- gaseous LiH⁺, doublet, in loosely held pieces, cation of: lithium hydride: ωB97X-D3(BJ) Li–H separation 2.290 angstrom